First-principles data

| Compound | System | Functional | Remark | Result |
|---|---|---|---|---|
| the bcc W(110) / 7 Cl atoms per nm² / bcc W(110) junction | listed from the bottom up, close-packed rows parallel | r²SCAN | this method missed its lab check; an idealized interface; a lower structure may exist | work of separation at the weakest cut 1.81 J/m² |
| [001]-axis Σ29(730) STGB in fcc-Al | - | GGA-PBEsol | not checked against measurements | work of separation of the interface 1.79 J/m² |
| (41-52) twin boundary of hexagonal close-packed Ru | - | GGA-PBEsol | not checked against measurements | work of separation of the interface 5.10 J/m² |
| the Σ5 (430)/(100)[001] asymmetric tilt grain boundary in fcc Cu | - | r²SCAN | not checked against measurements | work of separation of the interface 2.79 J/m² |
| the Σ15 (5-12)[11-2] symmetric tilt grain boundary in fcc Ir | - | RPBE | not checked against measurements | work of separation of the interface 3.75 J/m² |
| Σ75 (7-51)[11-2] symmetric tilt grain boundary in bcc Mo | - | GGA-PBEsol | not checked against measurements | work of separation of the interface 4.73 J/m² |
| Σ21 (4-21)[11-2] symmetric tilt grain boundary in diamond-cubic Si | - | GGA-PBEsol | not checked against measurements | work of separation of the interface 2.37 J/m² |
| the Σ51 (551)[1-10] symmetric tilt grain boundary in fcc Rh | - | GGA-PBEsol | not checked against measurements | work of separation of the interface 4.25 J/m² |